Calculated properties

## ordered Ga<sub>0.125</sub>Al<sub>0.875</sub>N [Cm], Hf replacing Ga, chemically ordered alloy, elemental reservoirs (Δμ<sub>i</sub> = 0 for all species)
DFT-HSE06 results
remark: a hybrid suits this metal reservoir poorly; not checked against measurements
defect formation energy at mid-gap: -1.30 eV
favored charge state for the Fermi level at the gap center: 1 e
E<sub>form</sub> at the VBM (q = +1): -3.92 eV
E<sub>form</sub> at the VBM (q = 0): 0.91 eV

## O-vacancy defect in an a-Ga-Zn-O film composition of Ga:Zn = 1:2 (atomic), mean across samples
HISS + transition-state theory with r²SCAN prefactors results
remark: a learned potential made the glass; not checked against measurements
log₁₀ D<sub>q</sub> (cm² s⁻¹), q = +2, at 100 °C: -22.6
log₁₀ D<sub>q</sub> (cm² s⁻¹), q = +2, at 200 °C: -18.1
log₁₀ D<sub>q</sub> (cm² s⁻¹), q = +2, at 300 °C: -15.1
log₁₀ D<sub>q</sub> (cm² s⁻¹), q = +2, at 400 °C: -13.0

## amorphous In-Zn-O with In:Zn = 2:1, In atom (neighbours O at 2.12, 2.17, 2.17, 2.20, 2.21 and 2.24 Å; nearest metal Zn at 3.02 Å), pristine, quenched model 1
HSE06 ΔSCF on r²SCAN geometries results
remark: not checked against measurements; a learned potential made the glass
indium 3d core-level binding energy minus its mean value in the film without defects: -0.26 eV

## 4H-silicon carbide [P6<sub>3</sub>mc], F replacing C next to a Si vacancy, 4H polytype, charge 0, spin 1/2, on the hexagonal site of C and the quasi-cubic site of Si, about C1 symmetry, nucleus: Si with 4 C at 1.83 to 1.90 Å, 1.83 Å from the atom with the most spin, the highest in isotropic coupling's size of 3 such
DD-PBE0 on HSE06 geometries results
net spin within the atom's Voronoi cell: 0.008 electrons

## body-centered cubic vanadium
r²SCAN + Boltzmann transport results
remark: the phonons aren't converged; the mean free path is too short for Boltzmann transport to be reliable
ρ<sub>ph</sub>(295 K): 29.5 μΩ-cm
ρ<sub>ph</sub>(373 K): 37.6 μΩ-cm
ρ<sub>ph</sub>(673 K): 65.8 μΩ-cm

## amorphous InGaZnO<sub>4</sub> generated with a cooling rate of 270 K/ps, O atom (neighbours Zn at 1.92 Å (which has 4 O), Zn at 1.97 Å (5 O), Zn at 2.07 Å (5 O), In at 2.13 Å (5 O); 2.47 Å from the defect) at interstitial H (charge 0; as H on metal; nearest metals Zn at 1.8 Å, Ga at 2.0 Å, Zn at 2.7 Å, In at 3.1 Å and Ga at 3.1 Å)
DFT-r2SCAN results
remark: a learned potential made the glass; the structure isn't a minimum in HSE06; this form is never the stable one in HSE06
N<sub>s</sub>↑ − N<sub>s</sub>↓ in the atom's PAW sphere: 0.003 electrons
p-orbital spin population in the atom's PAW sphere: 0.074 electrons

## hydroxylated α-Al2O3(1-102), with 4.1 terminal OH and 4.1 bridging OH per nm², surface O atom (bonded to H and Al; accepting an H bond from O; level with the surface's top heavy atom; one of 5 alike)
r²SCAN on r²SCAN+rVV10 geometries results
ground-state q<sub>Bader</sub>(O): -1.42 e
Bader charge on core-ionised O, counting the hole's positive charge: -0.82 e

## gas-phase reaction ZnF2 → ZnF + F
RPBE//PBE0-D3(BJ) results
Δ<sub>r</sub>H(298 K): 478.0 kJ/mol

## monoclinic gallium oxide, N replacing O next to a Ga vacancy, charge -1, spin 1/2, on the Ga site with 4 O at a mean 1.84 Å and the O site with 3 Ga at a mean 1.87 Å, about C1 symmetry, nucleus: N with 1 O at 1.34 Å and 2 Ga at 1.93 to 2.12 Å, part of the defect and with the most spin
r²SCAN on HSE06 geometries results
remark: this charge is never the stable one; in a test radical the isotropic part was over 25% off the all-electron value
¹⁴N isotropic hyperfine coupling constant: 51.2 MHz
¹⁴N anisotropic hyperfine constant b (A∥ = a + 2b): 35.0 MHz

## the gas-phase ligand exchange Ta(CH3)3Cl2 + SiH2Cl2 → Ta(CH3)2Cl3 + SiH2ClCH3
CCSD(T)//ωB97X-D3(BJ) results
remark: not checked against measurements
Δ<sub>r</sub>H(298 K): -67.9 kJ/mol

## unmodified ZrO<sub>2</sub>(-111) in the monoclinic phase, ordered monolayer of the alcohol C12H26O (R-OH → RO* + H*, R = dodecyl, H* on a surface anion)
optB88-vdW on rev-vdW-DF2 geometries results
remark: not checked against measurements; a small difference, which magnifies errors; at one density or more, protons moved, so the layer isn't quite the equation's product
differential reaction energy per molecule from 2.25 to 4.51 molecules/nm² (negative = favorable): -2.6 eV

## Pt (platinum) [Fm-3m], substitutional Mo on the Pt site at the (111) intrinsic stacking fault
DFT-r2SCAN results
Bader charge on Mo at the site closest to the fault plane: 1.36 e
distance between molybdenum and its closest atom, for Mo on the site nearest the fault plane: 2.746 Å
Q<sub>Bader</sub>(Mo), far from the fault: 1.37 e
shortest interatomic distance to Mo at a site far from the fault: 2.736 Å
ΔV<sub>rel</sub> at a site remote from the fault plane: -0.4 Å^3

## aqueous cleavage of the Si-O bond of Si(CH=CH2)(OH)2-OSiH3 (a cluster model of a low-k film or a silane's monolayer) by water, associative reaction in pure water with 3 more waters included explicitly
r²SCAN-D4/SMD//B3LYP-D4 results
remark: this method missed its lab check
effective activation Gibbs energy at 25 °C (maximum rise above the lowest preceding minimum, reactants included): 84.5 kJ/mol
log₁₀(k<sub>TST</sub>/s⁻¹) per bond (pure H₂O, 25 °C): -2.0

## clean W(110) vs. a-Si<sub>3</sub>N<sub>4</sub>, σ(NH<sub>2</sub>) = 4.3 nm⁻², σ(NH) = 4.3 nm⁻², initial uptake of tricarbonyl(cycloheptatriene)molybdenum after the inhibitor bis(dimethylamino)dimethylsilane (100 Pa; a layer with a one-molecule gap in each cell wherever it stays), precursor supplied at 10 Pa
transition-state theory on optB88-vdW//r²SCAN+rVV10 (no better than guessing on published processes) results
remark: r2SCAN+rVV10 missed its lab check on sticking probabilities; first steps on ideal surfaces, not a film's selectivity; one patch of a glass that a learned potential made; the slab has a lower form; this approach missed its lab check on selectivity; uptake on W(110) may be too high
log10 of the ratio of the uptake rate on W(110) to that on Si<sub>3</sub>N<sub>4</sub> at 150 °C: 12.3
log10 of the ratio of the uptake rate on W(110) to that on Si<sub>3</sub>N<sub>4</sub> at 250 °C: 11.0
log10 of the ratio of the uptake rate on W(110) to that on Si<sub>3</sub>N<sub>4</sub> at 350 °C: 10.1

## wurtzite-structure AlN containing 12.5 at.% magnesium and 4.17 at.% molybdenum relative to total cations, fully relaxed, single Al<sub>40</sub>Mg<sub>6</sub>Mo<sub>2</sub>N<sub>48</sub> SQS
DFT-r2SCAN results
remark: the same calculation in r2SCAN+rVV10 missed its lab check
high-frequency dielectric constant perpendicular to the c axis: 4.67
extraordinary component of the high-frequency dielectric tensor, E ∥ c: 5.10

## Si<sub>2</sub>Cl<sub>6</sub> on Si-terminated Mo<sub>3</sub>Si(110)
RPBE//rev-vdW-DF2 results
remark: the same calculation in rev-vdW-DF2 missed its lab check
chemisorption or physisorption energy (negative if bound): 0.93 eV
formation energy E<sub>f</sub> with respect to gaseous HCl, SiH<sub>4</sub> and H<sub>2</sub>: -3.08 eV